## Cu3Se2 in P-421m, (100) surface, 9.4 Å film
vdW-DF2 results
remark: doubtful: it includes the strain energy of another functional's geometry
γ_surf: 0.8 J/m2

## monoclinic Al3 As1 Ga2 P4 in Cm, neutral phosphorus-on-aluminum antisite defect (site 2 of 3), 30-atom cell, from the pure elements
PET-OMat-S (machine-learned potential) results
ΔE_f: 2.9 eV

## tetragonal niobium phosphide NbP in I4_1md
DFT-PBEsol results
formation energy per atom: -1.1 eV/atom

## cubic In in I-43d, (001) face, 5.6 Å film
DFT-PBEsol results
γ_surf: 0.5 J/m2
measured: In (I4/mmm): mean surface energy = 0.63 J/m² (generally measured just below melting point)